DFT results

rev-vdW-DF2//r2SCAN+rVV10 gives the reaction O-Hf(C5H5)(NMe2)2* + H2O → O-Hf(C5H5)(NMe2)(OH)* + HNMe2 (co-reactant's ligand exchange; following O-H* + HfCp(NMe2)3 → O-Hf(C5H5)(NMe2)2* + HNMe2; the grafted Hf is bonded to two O and one OH of the surface) on hydroxylated m-HfO₂(001) (7.6 bridging OH nm⁻²) (1.06 nm² cell) (remark: not checked against measurements) an E_ads of the unreacted molecule (negative = bound) of -0.82 eV, a reaction energy with both reactants and products at infinite separation of -0.52 eV, an energy change from the separated reactants to the separated products, at the energetically preferred site found of -1.30 eV, a pre-desorption reaction energy, from separated reactants to adsorbed products of -1.14 eV and an E_des (product) of 0.62 eV.